Calculated properties

Mg3MnFe2Pt6 [Cmmm] | MACE-MPA-0 (machine-learned potential) (remark: not the ground state) | transverse sound velocity v_t of the polycrystalline aggregate 2.330 km s⁻¹ | elastic Debye temperature θ_D 313.3 K
Sn2Si2CGe3 [Amm2] | SevenNet-0 (machine-learned potential) (remark: doubtful: it relaxed to a cell whose proportions differ from the given one's by over 8%) | transverse sound velocity v_t of the polycrystalline aggregate 2.014 km s⁻¹ | elastic Debye temperature θ_D 239.2 K
Al4P3As [P-4m2] | DFT (PBEsol) | transverse sound velocity v_t of the polycrystalline aggregate 4.021 km s⁻¹ | elastic Debye temperature θ_D 482.4 K
Sr4CaCdO6 [C2/m] | DFT (PBEsol) | transverse sound velocity v_t of the polycrystalline aggregate 3.148 km s⁻¹ | elastic Debye temperature θ_D 418.7 K
YSbO4 [Cmmm] | DFT (PBEsol) | transverse sound velocity v_t of the polycrystalline aggregate 3.658 km s⁻¹ | elastic Debye temperature θ_D 513.9 K
NbTa3Ru2 [Amm2] | DFT (PBEsol) | transverse sound velocity v_t of the polycrystalline aggregate 2.499 km s⁻¹ | elastic Debye temperature θ_D 330.7 K
MgZn7S2O6 [P3m1] | DFT (PBEsol) | transverse sound velocity v_t of the polycrystalline aggregate 2.687 km s⁻¹ | elastic Debye temperature θ_D 378.8 K
YAlO3 [P21/m] | r2SCAN meta-GGA | transverse sound velocity v_t of the polycrystalline aggregate 3.890 km s⁻¹ | elastic Debye temperature θ_D 545.9 K [experiment: YAlO3 (perovskite structure, Pnma): transverse speed of sound = 4.57 km/s (polycrystal)]
SrLaCu4Si4 [Cmmm] | DFT (PBEsol) | transverse sound velocity v_t of the polycrystalline aggregate 3.350 km s⁻¹ | elastic Debye temperature θ_D 432.6 K
Mn2Ru4Al3In3 [I4/mmm] | DFT (PBEsol) | transverse sound velocity v_t of the polycrystalline aggregate 2.698 km s⁻¹ | elastic Debye temperature θ_D 366.0 K
Al5P4As [I-4m2] | DFT (PBEsol) | transverse sound velocity v_t of the polycrystalline aggregate 4.097 km s⁻¹ | elastic Debye temperature θ_D 492.8 K
Hg4SiGe3Te4 [P3m1] | rVV10 | transverse sound velocity v_t of the polycrystalline aggregate 1.187 km s⁻¹ | elastic Debye temperature θ_D 127.6 K
WMoRuCu [Pmm2] | HSE06 hybrid DFT | transverse sound velocity v_t of the polycrystalline aggregate 2.481 km s⁻¹ | elastic Debye temperature θ_D 345.0 K
Hf4Pt4Zn3Hg [P-1] | DFT (PBEsol) | transverse sound velocity v_t of the polycrystalline aggregate 1.964 km s⁻¹ | elastic Debye temperature θ_D 254.6 K
BaCaSn2Te4 [P2/m] | DFT (PBEsol) | transverse sound velocity v_t of the polycrystalline aggregate 1.974 km s⁻¹ | elastic Debye temperature θ_D 201.6 K
Sn3Ge2Si7 [Cm] | DFT (PBEsol) | transverse sound velocity v_t of the polycrystalline aggregate 3.042 km s⁻¹ | elastic Debye temperature θ_D 351.8 K
AgCuCdGeSe3S [P1] | PET-OMAD-S+D3(BJ) (machine-learned potential) | transverse sound velocity v_t of the polycrystalline aggregate 1.729 km s⁻¹ | elastic Debye temperature θ_D 206.2 K
Ca2WSeO8 [I-4] | r2SCAN meta-GGA | transverse sound velocity v_t of the polycrystalline aggregate 2.870 km s⁻¹ | elastic Debye temperature θ_D 408.0 K
MgZn2Cd4O7 [Imm2] | MACE-MPA-0 (machine-learned potential) | transverse sound velocity v_t of the polycrystalline aggregate 2.138 km s⁻¹ | elastic Debye temperature θ_D 292.6 K
Pd4Te3Se5 [P3m1] | PET-OMAD-S (machine-learned potential) | transverse sound velocity v_t of the polycrystalline aggregate 1.664 km s⁻¹ | elastic Debye temperature θ_D 202.6 K
Sr2MgGa7 [C222] | DFT (PBEsol) | transverse sound velocity v_t of the polycrystalline aggregate 2.431 km s⁻¹ | elastic Debye temperature θ_D 291.2 K
Cd3SSeTe [Imm2] | DFT (PBEsol) | transverse sound velocity v_t of the polycrystalline aggregate 1.658 km s⁻¹ | elastic Debye temperature θ_D 181.4 K
Ba2Rh4Ga2AsP [Amm2] | HSE06 hybrid DFT | transverse sound velocity v_t of the polycrystalline aggregate 2.505 km s⁻¹ | elastic Debye temperature θ_D 300.0 K
LuMoN3 [Ama2] | DFT (PBEsol) | transverse sound velocity v_t of the polycrystalline aggregate 2.940 km s⁻¹ | elastic Debye temperature θ_D 407.7 K